Calculated properties

When Ir₂ZnC₂ (space group #139) is calculated with SevenNet-l3i5 (machine-learned potential) (remark: doubtful: it relaxed to a cell whose proportions differ from the given one's by over 8%), the C44 is 32.47 GPa, the Poisson's ratio (Voigt–Reuss–Hill average) is 0.426, the longitudinal wave velocity of the polycrystalline aggregate is 4.160 km s⁻¹, the polycrystalline transverse sound velocity is 1.497 km s⁻¹ and the Θ_D (elastic) is 223.1 K.